[MgCl(H₂O)₅]+ in water, S = 0 state in an octahedral environment; B3LYP-D4/C-PCM with no outer waters; interatomic distance between bonded magnesium and chlorine atoms 2.430 angstrom; shortest Mg–O(aqua) bond length 2.101 angstrom; longest Mg–water bond distance 2.115 angstrom